Sr2Nb2O5 (I4/mmm) was studied in r2SCAN meta-GGA, where its volume equals 14.3 Å³ per atom.

La3Mn2N5 (Immm) was studied in r2SCAN meta-GGA, where its density equals 6.78 g/cm³, its cohesive energy equals 5.41 eV/atom and its states at Fermi level equals 0.18 per eV per atom.

Within r2SCAN+rVV10, AuFeZnSe3 (P2_1) is found to have a largest atomic moment of 3.45 μB, a magnetisation of 0.00 T and a lead of parallel spins over the best other order of -285 meV per magnetic atom.

InGeO (R-3m) was studied in r2SCAN meta-GGA, where its density equals 5.40 g/cm³, its energy above competing phases equals 350 meV/atom, its cohesive energy equals 3.72 eV/atom and its states at Fermi level equals 0.03 per eV per atom.

Within PBEsol+DMFT at 600 K with a fixed double counting, paramagnetic, ZnCo4Nb2Ti (P4/mmm) (double counting: fixed, bands: pbesol, kelvin: 600) is found to have a paramagnet's gap by DMFT of 0.0 eV, a mass enhancement by DMFT of 1.70, an electronic heat capacity coefficient γ by DMFT, per formula unit of 39.2 mJ/(mol K²), a paramagnet's largest lasting local moment along one axis by DMFT of 0.48 μB and a largest instantaneous local moment along one axis by DMFT of 1.75 μB.

Within r2SCAN+rVV10, VSbP (C2/m) is found to have a magnetic moment of 0.00 μB per atom.

Within r2SCAN meta-GGA, AlPd5Co2S2 (I4/mmm) is found to have a bulk modulus of 149 GPa.

Within r2SCAN+rVV10, Bi2SnPd2 (P2_1/m) is found to have a formation energy of -0.33 eV per atom.

Within r2SCAN meta-GGA, WTi3N6 (C2/m) is found to have a volume of 13.8 Å³ per atom.

Within the RPA on a reaction (on r2SCAN's orbitals, with some energies from r2SCAN), InAuZn2O4 (R3m) (reaction: release_Zn) (remark: with the correction of another form of a product) is found to have an energy to give off solid Zn by the RPA of 3.23 eV per Zn atom.

W6B (Cmcm) was studied in r2SCAN meta-GGA, where its volume equals 14.3 Å³ per atom.

chalcopyrite zinc silicon nitride was studied in r2SCAN meta-GGA, where its density equals 4.93 g/cm³, its energy above competing phases equals 7 meV/atom and its cohesive energy equals 4.89 eV/atom.

CoGaNbS4 (Pm) was studied in r2SCAN+rVV10, where its density equals 4.34 g/cm³, its energy above competing phases equals 46 meV/atom and its cohesive energy equals 4.78 eV/atom.

Within r2SCAN meta-GGA, Pd5NiB (Cm) (remark: the magnetic order is undecided) is found to have a largest atomic moment of 0.82 μB, a magnetisation of 0.00 T, a size of the spin polarisation at Fermi level of 0.00 % and a lead of parallel spins over the best other order of -2 meV per magnetic atom.

Bi2O3 (bismuth oxide) (I-43d) was studied in DD-r2SCANH with spin-orbit coupling, where its calculated band gap equals 4.60 eV. In the lab, Bi2O3 (P21/c) shows a band gap of 2.9 eV.

Within r2SCAN meta-GGA, PrZn3WN5 (P21) is found to have a formation energy of -0.59 eV per atom.

TiCaO (P-3m1) was studied in r2SCAN meta-GGA, where its volume equals 15.6 Å³ per atom.

Within r2SCAN meta-GGA, Mn4IrTe5 (P63/mmc) is found to have a volume of 23.4 Å³ per atom.

Al2SrSi2 (P-3m1) was studied in r2SCAN meta-GGA, where its magnetic moment equals 0.00 μB per atom.

Within r2SCAN+rVV10, Bi2SbSe5 (C2/m) is found to have a calculated least direct gap of 0.59 eV.

Within r2SCAN meta-GGA, Al2Cr3Ti (P-3m1) is found to have a magnetic moment of 0.16 μB per atom.

AgTaSb2Te6 (P-3) was studied in r2SCAN+rVV10, where its density equals 7.10 g/cm³, its energy above competing phases equals 67 meV/atom, its cohesive energy equals 3.36 eV/atom and its states at Fermi level equals 0.34 per eV per atom.

Pt3IrPr2 (R-3m) was studied in r2SCAN meta-GGA, where its density of Pt d states at the Fermi level equals 0.50 per eV per Pt atom.

Within r2SCAN meta-GGA, Nb2Rh2B3 (Pc) is found to have a formation energy of -0.65 eV per atom.